First-principles data

Q: What does HSE06 give for an Y atom occupying a Ti lattice site complexed with an Y atom occupying a Ti lattice site (Y$_{\mathrm{Ti}}$–Y$_{\mathrm{Ti}}$) in anatase titania (charge -1, spin 1/2, about C1 symmetry, nucleus: Ti with 6 O at 1.80 to 2.25 Å, 2.25 Å from the atom with the most spin)?
A: The p-projected spin magnetization within the atom's PAW sphere is -0.002 electrons and the integrated d spin density inside the atomic PAW sphere is -0.009 electrons.

Task: estimate the HSE06 at r2SCAN's lattice result for a S atom occupying an As lattice site complexed with H at an interstitial site (S$_{\mathrm{As}}$–H$_{\mathrm{i}}$) in gallium(III) arsenide (charge 0, C3v symmetry, local vibrational mode: the 3rd highest of 4, 2-fold degenerate) (remark: may lie within the host's longitudinal optical band).
Answer: harmonic wavenumber for a supercell of 64 lattice sites with single-k-point sampling 303 cm-1